Relaxed structures from a DFT study of these cases:
- interstitial S in TaC (Fm-3m); S takes a site of C and pushes that atom out
- a neutral C vacancy in TaC (Fm-3m)
- S trapped at a vacancy of C in TaC (Fm-3m)
- a neutral Ta vacancy in TaC (Fm-3m)
- S trapped at a vacancy of Ta in TaC (Fm-3m)
- S migration by the interstitial mechanism in TaC (Fm-3m); at rest S takes a site of C and pushes that atom out

They can include metastable forms, forms that only their symmetry keeps from distorting, and reference structures, such as a clean host or a free molecule. Many lattices were held, and may come from another functional. Learned potentials proposed many of the starting structures, and made any amorphous part.

A supercell (64 C, 1 S and 63 Ta atoms), relaxed in r2SCAN:
128
Lattice="0 8.9341 8.9341 8.9341 0 8.9341 8.9341 8.9341 0" pbc="T T T"
C 8.923 8.96 1.876
C 2.234 2.243 2.243
C 4.469 4.471 2.237
C 6.704 6.699 2.232
Ta 0.008 2.286 2.285
Ta 11.131 8.944 2.421
Ta 6.708 6.704 4.449
C 4.469 2.237 4.471
Ta 6.705 2.232 4.472
C 2.233 4.465 4.465
Ta 4.468 4.467 4.466
C 6.7 4.467 4.467
Ta 8.932 4.479 4.479
C 4.472 6.697 4.46
C 8.931 6.709 4.459
Ta 11.162 6.712 4.466
Ta 4.494 8.936 4.46
C 6.704 8.937 4.474
Ta 8.911 8.935 4.498
C 11.165 8.935 4.519
Ta 13.421 8.937 4.501
C 8.928 11.173 4.483
Ta 11.164 11.159 4.462
Ta 11.177 8.934 6.649
C 6.704 2.233 6.698
C 4.472 4.46 6.696
Ta 6.708 4.45 6.703
C 8.931 4.46 6.709
Ta 11.162 4.466 6.711
Ta 0.016 6.735 6.734
C 2.236 6.69 6.689
Ta 4.452 6.715 6.714
C 6.699 6.689 6.689
Ta 8.946 6.689 6.689
C 11.18 6.696 6.695
Ta 13.409 6.724 6.723
C 4.455 8.932 6.694
Ta 6.697 8.938 6.691
C 8.941 8.926 6.681
C 13.428 8.933 6.718
Ta 4.442 11.148 6.727
Ta 13.415 11.144 6.726
C 6.691 11.171 6.699
Ta 8.934 11.156 6.687
C 11.175 11.161 6.697
Ta 6.704 13.403 6.702
C 8.935 13.395 6.699
Ta 11.165 13.386 6.699
Ta 11.131 2.421 8.944
Ta 4.494 4.461 8.935
C 6.704 4.475 8.937
Ta 8.911 4.499 8.935
C 11.165 4.519 8.935
Ta 13.421 4.502 8.936
Ta 11.177 6.649 8.934
C 4.455 6.695 8.932
Ta 6.697 6.692 8.938
C 8.941 6.681 8.925
C 13.428 6.718 8.933
S 2.105 8.921 8.921
Ta 4.619 8.92 8.919
C 6.746 8.923 8.922
Ta 8.914 8.937 8.936
C 11.2 8.927 8.926
Ta 13.366 8.932 8.931
C 8.944 11.133 8.924
C 4.443 11.167 8.933
Ta 6.705 11.153 8.929
Ta 11.187 11.201 8.937
C 13.398 11.162 8.937
Ta 15.587 11.208 8.938
Ta 8.903 13.325 8.932
C 11.163 13.336 8.931
C 6.699 13.391 8.937
Ta 11.113 15.427 8.925
Ta 6.772 15.64 8.933
C 8.948 15.552 8.926
C 8.923 1.876 8.96
C 16.027 8.958 8.958
C 17.314 9.507 9.507
Ta 4.442 6.728 11.148
Ta 13.416 6.726 11.143
C 8.944 8.925 11.132
Ta 4.446 11.142 11.141
Ta 8.947 15.63 11.136
C 8.928 4.483 11.172
Ta 11.164 4.462 11.159
C 6.691 6.699 11.171
Ta 8.934 6.687 11.155
C 11.175 6.697 11.16
C 4.444 8.933 11.167
Ta 6.705 8.93 11.152
Ta 11.187 8.938 11.2
C 13.398 8.937 11.161
Ta 15.587 8.938 11.208
C 6.692 11.173 11.173
Ta 8.932 11.162 11.162
C 11.165 11.166 11.165
Ta 13.393 11.157 11.156
C 15.621 11.186 11.186
Ta 6.706 13.406 11.166
C 8.93 13.39 11.168
Ta 11.159 13.392 11.165
C 13.397 13.404 11.174
Ta 15.626 13.413 11.177
C 11.163 15.632 11.166
Ta 8.903 8.933 13.324
C 11.164 8.932 13.335
Ta 6.704 6.703 13.402
C 8.935 6.7 13.394
Ta 11.165 6.7 13.385
C 6.699 8.937 13.391
C 8.93 11.169 13.39
Ta 11.16 11.166 13.392
C 13.397 11.175 13.403
Ta 15.625 11.177 13.412
C 11.163 13.403 13.402
Ta 13.399 13.408 13.408
C 15.629 13.406 13.406
Ta 17.865 13.408 13.408
C 13.401 15.635 13.404
Ta 11.113 8.926 15.426
Ta 6.772 8.933 15.639
C 8.947 8.927 15.552
Ta 8.946 11.137 15.63
C 11.163 11.167 15.631
C 13.401 13.405 15.635
C 15.647 15.637 15.636
